monoclinic YAl3N4 (Cm), Ag substituting for Y, alloy with an ordered atomic arrangement; DD-RSH-CAM; nearest-neighbour Ag–N distance, charge state -2 2.24 angstrom; silver displacement from the lattice site in the -2 charge state 0.14 angstrom